an adlayer of SiCl on Si-terminated CoSi2(111), 1.12 nm² cell
functional: RPBE//rev-vdW-DF2
remark: not checked against measurements
average formation energy per adsorbate at a coverage of 0.9 nm⁻², relative to gas-phase SiH₄, HCl and H₂: -1.19 eV
average formation energy per adsorbate at a coverage of 5.4 nm⁻², relative to gas-phase SiH₄, HCl and H₂: -1.11 eV
average formation energy per adsorbate at a coverage of 8.1 nm⁻², relative to gas-phase SiH₄, HCl and H₂: -1.01 eV
average formation energy per adsorbate at a coverage of 9.9 nm⁻², relative to gas-phase SiH₄, HCl and H₂: -0.46 eV

CHC adlayer on the Ru(101̄1) surface, 0.93 nm² cell
functional: RPBE//rev-vdW-DF2
mean formation energy per adsorbate at 1.1 per nm², against CH₄(g) and H₂(g): 2.25 eV
mean formation energy per adsorbate at 2.2 per nm², against CH₄(g) and H₂(g): 2.25 eV
mean formation energy per adsorbate at 3.2 per nm², against CH₄(g) and H₂(g): 2.26 eV
mean formation energy per adsorbate at 4.3 per nm², against CH₄(g) and H₂(g): 2.40 eV
mean formation energy per adsorbate at 5.4 per nm², against CH₄(g) and H₂(g): 2.52 eV
mean formation energy per adsorbate at 6.5 per nm², against CH₄(g) and H₂(g): 2.67 eV

an adlayer of (CH3)3CN on Si-terminated hexagonal MoSi2(10-11), 1.07 nm² cell
functional: optB88-vdW//rev-vdW-DF2
remark: not checked against measurements; the surface itself rearranges; a forced packing, past saturation
average formation energy per adsorbate at a coverage of 4.7 nm⁻², relative to gas-phase CH₄, NH₃ and H₂: 2.68 eV

γ-TiAl(110) (Al termination) with a NH₂ adlayer, 1.37 nm² cell
functional: optB88-vdW//rev-vdW-DF2
remark: not checked against measurements
mean formation energy per adsorbate at 0.7 per nm², against NH₃(g) and H₂(g): -1.07 eV
mean formation energy per adsorbate at 2.9 per nm², against NH₃(g) and H₂(g): -0.97 eV
mean formation energy per adsorbate at 4.4 per nm², against NH₃(g) and H₂(g): -0.93 eV
mean formation energy per adsorbate at 10.2 per nm², against NH₃(g) and H₂(g): -0.77 eV